Within GGA-PBEsol, Fe<sub>2</sub>LaCeSi<sub>2</sub> (P4mm, #99) is found to have a lattice parameter a of 4.029 Å and a unit-cell parameter c of 6.834 Å.